Task: estimate the r2SCAN result for Rb2Li14Pb3O14 (space group Immm).
Answer: Rb-site Vzz -3.75 ×10²¹ V/m², asymmetry parameter η of the Rb EFG tensor 0.53, size of the Rb NMR quadrupolar coupling CQ 12.1 MHz and frequency of the uppermost Rb NQR line 6.33 MHz